DFT results

P_ad on the (100) face of Pd (1.6 P atoms/nm², most stable site) was studied in rev-vdW-DF2 (remark: this method missed its lab check on pure metals), where its adsorption energy (P taken from gaseous PH3 minus 3/2 H2, negative if exothermic) equals -2.95 eV.

Within BEEF-vdW on rescaled rev-vdW-DF2 geometries, Cl_ad on the (111) face of Mo (1.9 Cl atoms/nm², most stable site) (remark: the same calculation in rev-vdW-DF2 missed its lab check on pure metals) is found to have an adsorption energy (Cl taken from gaseous HCl minus ½ H2, negative if exothermic) of -2.01 eV.